Calculations on Li3NdSb2 (No. 164) with r2SCAN yield an occupation n_5d per Nd atom of 2.0, an occupation n_5s per Sb atom of 1.6, a DOS-weighted average of E − E_F over occupied Sb 5s states of -9.27 eV, an occupation n_5p per Sb atom of 4.4 and a DOS-weighted average of E − E_F over occupied Sb 5p states of -2.41 eV.
Calculations on Cs2InGaS4 (Fddd) with r2SCAN+rVV10 yield a calculated E_gap of 3.26 eV.